Y2Ga3Al3 (space group R-3m), neutral Al-on-Ga antisite, 32-atom cell by HISS → density of states within about 0.4 eV of the Fermi energy 0.284 states/eV per atom